DFT results

Formula, Symmetry, Functional, Theoretical E_gap [eV], experiment
B2 CsI, -, r2SCAN-L, 4.3, band gap = 6.3 eV (B2 (CsCl-type))
pyrite-type SiAs2, "Pa-3, #205", MS2, 0.0, -